DFT results

Li4Ni3Sn5O16 (P1) was studied in r²SCAN+U, where its first-step weight loss due to O2 release equals 1.5 %.
Ag2O3 (Fdd2) was studied in HSE06, where its first-step weight loss due to O2 release equals 12.1 %.
LiHgAsO4 (Cmcm) was studied in r2SCAN, where its first-step weight loss due to O2 release equals 2.3 %.
Within r2SCAN, CuRuO4 (I41md) is found to have a first-step weight loss due to O2 release of 2.3 %.
hexagonal perovskite Ba3NiIr2O9 was studied in r2SCAN, where its first-step weight loss due to O2 release equals 0.5 %.
Within r²SCAN+U, Er2NpO6 (P4_2/mnm) is found to have a first-step weight loss due to O2 release of 1.0 %.
Within r²SCAN+U, ZrTi2O6 (P1) is found to have a first-step weight loss due to O2 release of 3.8 %.
Within r2SCAN, Nd2MnGaO6 (P2_1/c) is found to have a first-step weight loss due to O2 release of 4.7 %.
Within r²SCAN+U, Li5Ni3Sn2O10 (P1) is found to have a first-step weight loss due to O2 release of 1.3 %.
Ca2PtIrO6 (C2/m) was studied in r2SCAN, where its first-step weight loss due to O2 release equals 1.4 %.